DFT results

Compound  Symmetry  Method  Remark  Enthalpy of mixing ΔH_mix from the I-42d end members MgCdTe2 and HgCdTe2 [meV/atom]
tetragonal MgHgCd2Te4  #82  r2SCAN  doubtful: it includes the strain energy of another functional's geometry  3.438